Calculated properties

Calculations on orthorhombic Ca2 Pb1 (space group Pnma, no. 62) (temperature: 600, bands: hse06, carriers: electrons, doping: 19) with AMSET without the carriers' screening of phonons (r2SCAN's bands fitted to HSE06's, with spin-orbit coupling) yield a thermoelectric power from AMSET for 10¹⁹ electrons/cm³ at 600 K of -305 μV/K.